harmonic transition-state theory on RPBE//rev-vdW-DF2 gives AlH2F(a) → AlHF(a) + H(a) on RhAl(110)-Al/Rh (remark: a bond is so stretched that an adsorbate may be little more than its pieces) a 300 °C reverse rate constant per site at unit coverages, log10(k/s⁻¹) of 11.9.
transition-state theory on r2SCAN+rVV10 gives one Ne atom in non-crystalline Al2O3 (at one supercell's bottleneck, ringed by 5 Al and 5 O atoms and centred 1.81 Å from the nearest atom of the empty host, with a closest Ne–O contact of 2.13 Å) (remark: not checked against measurements; a learned potential made the glass; bonds of the glass change; uncertain by an order of magnitude or more; a real film may be far more permeable) a common logarithm of that cell's permeation coefficient in mol/(m s Pa) for a dilute gas at 25 °C of -59.8, a common logarithm of that cell's permeation coefficient in mol/(m s Pa) for a dilute gas at 200 °C of -42.9 and a common logarithm of that cell's permeation coefficient in mol/(m s Pa) for a dilute gas at 400 °C of -34.3.
BEEF-vdW on rev-vdW-DF2 geometries gives an ordered monolayer of the phosphonic acid C12H27O3P (R-PO(OH)2 → RPO3H* + ½ H2, R = dodecyl) on unmodified tantalum (110) (remark: this kind of calculation missed its lab check) a surface density that minimises the energy per adsorbed molecule (3.72, 4.35 and 5.21 compared) of 4.35 molecules/nm².
B3LYP-D4/C-PCM with 12 explicit outer waters predicts that [YF2(OH)(H2O)5](aq) (SAPR-8, S = 0) has a d_avg(Y–F) of 2.239 Å, an average Y–OH bond length of 2.283 Å, an average Y–OH₂ bond length of 2.486 Å, a number of H-bonds donated to outer-shell waters of 9 and a number of H-bonds accepted by the solute from the outer waters of 8.
r2SCAN on r2SCAN+rVV10 geometries gives a C atom (bonded to H and 2 C; one of 5 alike) of intact adsorbed PhSH on dried amorphous SiO2, with strained, exposed Si and 1.4 free OH per nm² (coverage 0.69 per nm²) (remark: one small patch, and a learned potential made the glass; the surface is metastable, as it has a lower form) a ground-state q_Bader(C) of 0.00 e, a C Bader charge (core-hole state, incl. hole charge) of -1.22 e, an increase in the adsorbate's Bader electron population with the core hole (an overestimate of the charge transfer) of 0.09 and a range of initial-state C 1s core-level shifts among like atoms (max − min) of 0.33 eV.
B2GP-PLYP-D3(BJ)//ωB97X-D3(BJ) predicts that the gas-phase dissociative electron attachment e⁻ + Rh(Me-amd) → Rh + Me-amd⁻ (Me-amd: N,N'-dimethylacetamidinato) (remark: not checked against measurements; a ground state's spin is unsure; spin-contaminated; an atom's spin-orbit lowering may be too small) has a thermochemical threshold at 0 K of 1.20 eV.
transition-state theory on rev-vdW-DF2//r2SCAN+rVV10 gives the etch step *RuOCl2 + *Cl → RuOCl3(g) (the Ru is an adatom, and takes Cl from the terrace) on Ru(0001) with 4.0×10¹⁴ cm⁻² Cl adsorbed on the terrace (lateral cell area of 1.01 nm²) (remark: not checked against measurements; the products lie above the transition state; the saddle may be that of another motion) a decimal logarithm of the rate constant for surmounting the barrier (s⁻¹) at T = 25 °C of 3.4, a decimal logarithm of the rate constant for surmounting the barrier (s⁻¹) at T = 250 °C of 7.3 and a decimal logarithm of the rate constant for surmounting the barrier (s⁻¹) at T = 600 °C of 9.4.
DFT-PBEsol gives the Σ25 [001](710) symmetrical tilt grain boundary in face-centered cubic aluminum (remark: not checked against measurements) a W_sep of 1.77 J/m2.
LDA + Kubo-Greenwood on PBEsol geometries gives Ti randomly substituted for Ta in TaC [Fm-3m] (6% of Ta sites, equivalent to 2.9 per 100 total lattice sites, no thermal vibrations, isotropic average) (remark: not checked against measurements; the extrapolation to zero broadening is over 20% unsure) a residual electrical resistivity of 0.88 uOhm cm and a specific residual resistivity of the defects ρ_0/c of 0.31 μΩ cm per % of sites.
DFT-PBEsol gives the rutile modification of TiO2 (coherent (101) epilayer on MoO2 substrate, SG P1, ideal rutile crystal axes, single domain, 0 K, const. strain) (remark: the same calculation in r2SCAN+rVV10 missed its lab check; undoped rutile TiO2 comes out much too soft) a mean static dielectric constant ε_0 of 130, a through-thickness static relative permittivity of 134, a static relative permittivity along the a axis of 88.9, a b-axis static dielectric constant of 101 and a static dielectric constant along c of 201.
HISS predicts that a Si dangling bond (backed by two Si and one O) near the interface of HfO2/SiO2 on Si(001) (0.6 Å into the Si from interface 1, the upper (001) face of Si against SiO2, total charge -1, reaction: Si-H + H in a bond of the channel → bare Si + H2) (remark: one path at one site in one model; the bonds that change differ from those named; an end point may not be fully relaxed; the same calculation in HSE06 missed its lab check) has an energy of the initial state relative to the neutral dangling bond alone, H2 in the gas and an electron at the conduction edge of Si of 1.12 eV and an energy of the final state relative to the neutral dangling bond alone, H2 in the gas and an electron at the conduction edge of Si of 0.01 eV.
optB88-vdW on rev-vdW-DF2 geometries predicts that an ordered monolayer of the phosphonic acid C4H11O3P (R-PO(OH)2 → RPO3* + H2, R = butyl) on clean (100) facet of TiN (surface density 3.74 molecules per nm², 1 in each cell) (remark: not checked against measurements; noisy by about 0.05 eV) has a work function Φ of the uncoated substrate of 3.20 eV.
r2SCAN-D4//ωB97X-D3(BJ) predicts that the gas-phase dissociative ionization e⁻ + Hf(NMe2)(OH) → Hf(NMe2) + OH⁺ + 2 e⁻ (remark: not checked against measurements) has a thermochemical threshold at 0 K of 18.40 eV.
hybrid DFT (HSE06) gives a Si vacancy near the interface of SiO2 on Si(001) under 1.5% biaxial tension (Δz = 2.1 Å into Si from interface 1, site with coordination 4 (all Si)) (remark: one site in one model; a metastable level; the defect moves or rebonds away from this site; includes a wider rearrangement of the stack; this method missed its lab check; includes rebonding) a total mass-weighted displacement, +2/+1 of 5.4 amu^½ Å.
PBE0-D3(BJ)/SMD//B3LYP-D4 predicts that the attack of aqueous F⁻, accompanied by NH4⁺, that breaks the Si–Si bond of the Si cluster model Si(SiH3)2(OH)-SiH3 (microsolvated by 3 additional waters, 1 M etchant with its components preassociated, direct no-adduct channel other than the lowest identified) (remark: this method missed its lab check; rough, as a constrained structure stands in for a saddle) has a free energy of activation ΔG_act (25 °C, max. rise from reactants or any prior minimum) of 83.8 kJ/mol.
DFT (r2SCAN) predicts that an added Mo atom in a-HfAl2O5 (q = +4, average of the lowest-energy sites of the cells) (remark: a learned potential made the glass) has a q_Bader(Mo) of 2.27 e and a net magnetic moment (spin) of 2 Bohr magnetons.
HSE06 on r2SCAN+rVV10 geometries predicts that a 6-layer stack of InSe in AbbA BccB AbbA BccB AbbA BccB stacking (registry given bottom first, anions in caps) (remark: not checked against measurements) has an avg. ESP at layer 2 atoms minus avg. ESP at layer 1 atoms (bottom-up numbering) of 13.5 mV, an avg. ESP at layer 3 atoms minus avg. ESP at layer 2 atoms (bottom-up numbering) of 1.5 mV, an avg. ESP at layer 4 atoms minus avg. ESP at layer 3 atoms (bottom-up numbering) of -0.4 mV, an avg. ESP at layer 5 atoms minus avg. ESP at layer 4 atoms (bottom-up numbering) of -0.6 mV and an avg. ESP at layer 6 atoms minus avg. ESP at layer 5 atoms (bottom-up numbering) of -13.5 mV.
HISS predicts that an O vacancy with added H near the interface of amorphous Al2O3 on amorphous In3GaZn2O8 (2.6 Å into the amorphous In3GaZn2O8 from interface 1) (remark: one site in one model; the defect moves or rebonds away from this site; a lower structure may be missing; the passivant doesn't stay bonded at the defect; includes a wider rearrangement of the stack; its depth differs with its charge; not checked against measurements) has an energy gain on capture of a free H atom (positive if bound), Fermi level at the a-In3GaZn2O8 valence band maximum of 6.43 eV and an energy released on binding a free H atom, with the Fermi level at mid-gap of amorphous In3GaZn2O8 of 4.83 eV.
rev-vdW-DF2 gives SiF(ads) on Mo(111) (simulation cell of 1.2 nm² in the surface plane) a work function at a coverage of 0.8 per nm² of 4.65 eV, a layer-averaged Bader charge of the adsorbates at a surface density of 0.8 nm⁻² of -0.50 e, a work function at a coverage of 2.5 per nm² of 5.00 eV, a layer-averaged Bader charge of the adsorbates at a surface density of 2.5 nm⁻² of -0.56 e, a work function at a coverage of 5.8 per nm² of 5.91 eV and a layer-averaged Bader charge of the adsorbates at a surface density of 5.8 nm⁻² of -0.45 e.
hybrid DFT (HSE06) gives an O interstitial (O_i) in beta-Si3N4 (charge +1, spin 1/2, about C1 symmetry, nucleus: Si with 4 N at 1.69 to 1.80 Å, 1.8 Å from the atom with the most spin, the higher in isotropic coupling's size of 2 such) (remark: the isotropic part lacks core polarization) a ²⁹Si A-tensor principal component of least magnitude of 18.4 MHz, a middle principal silicon-29 HFC value by magnitude of 18.9 MHz and a ²⁹Si HF tensor principal value A_ii (largest in magnitude) of 19.1 MHz.
ωB97M-V/C-PCM//B3LYP-D4 predicts that the Si(NH2)3-N(SiH3)2 + H2O reaction in aqueous solution (Si–N cleavage, silicon nitride cluster model) (model with 3 extra explicit waters, reacting associatively in pure water) (remark: this method missed its lab check; probably overstates the barrier, as another protonated group would leave first; ωB97M-V's Si-N barriers are far below those from measured etch rates) has a maximum Gibbs energy rise from the reactants or any on- or off-path minimum to a later transition state at 25 °C of 88.6 kJ/mol and a log10 of the pseudo-first-order Eyring rate constant per bond in s⁻¹ at 25 °C in pure water of -2.7.
transition-state theory on optB88-vdW//r2SCAN+rVV10 gives the reaction OH* + aniline → NHPh* + H2O on amorphous MoO3 with 4.1 OH/nm² (model of the native oxide on Mo) (in-plane cell area 1.46 nm², pressure of the gas 10 Pa) (remark: r2SCAN+rVV10 missed its lab check on sticking probabilities; an electron probably moves on adsorption; an upper limit; one patch of a glass that a learned potential made; the adsorbed molecule is an ion; with estimated vibrations) an Arrhenius activation energy for reaction from the adsorbed state (250 °C) of 1.33 eV and a log10 of the first-order rate constant for reaction of the adsorbed species, in s⁻¹, at 250 °C of -0.9.
CCSD(T)//ωB97X-D3(BJ) gives dissociative electron capture by Ru(O2CH) to form Ru + O2CH⁻ in the gas phase (remark: not checked against measurements; an atom's spin-orbit lowering may be too small) a thermochemical threshold at 0 K of 0.29 eV.
a collision-limit estimate on CCSD(T)//PBE0-D3(BJ) predicts that the gas-phase reaction Ru(CO)4(CNMe) → Ru(CO)4 + CNMe (CNMe: methyl isocyanide) (remark: not checked against measurements) has a log10 of an upper bound on the high-pressure rate constant in s⁻¹ at 200 °C of 0.8, a log10 of an upper bound on the high-pressure rate constant in s⁻¹ at 300 °C of 3.8 and a log10 of an upper bound on the high-pressure rate constant in s⁻¹ at 400 °C of 5.9.